First-principles data

Ir3Rh3Pt2Al8 (Fmm2), Fmm2 order with 71% unlike pairs / PET-MAD-S 1.6 (machine-learned potential) (remark: doubtful: it relaxed to a cell whose proportions differ from the given one's by over 8%) / energy relative to the Fmm2 order with 57% unlike pairs: -1.207 meV/atom